Calculated properties

Formula & Case & Method & Remark & Gallium-71 quadrupolar coupling C_Q [MHz] & Quadrupolar asymmetry parameter η$_Q$ \\
\hline
InGaZnO$_4$ (amorphous, quench rate = 3 K/ps) & Ga atom (neighbours O at 1.80, 1.81 and 1.88 Å; H at 1.61 Å; nearest metal Ga at 3.01 Å; 1.61 Å from the defect) at an O vacancy holding one H (charge +1; as H on metal; the missing O was bonded to 2 In and 1 Ga; nearest metals Ga at 1.8 Å, In at 2.0 Å, In at 2.4 Å, Zn at 3.2 Å and Zn at 3.3 Å) & HSE06 on r2SCAN geometries & such values missed their lab check; a learned potential made the glass & -17.4 & 0.42 \\